Simulation summary

CsAu3O2 (P-3m1) (-2.25% biaxial strain in the (10-10) plane) was studied in PBE, where its strain perpendicular to the (10-10) plane equals 2.291 %.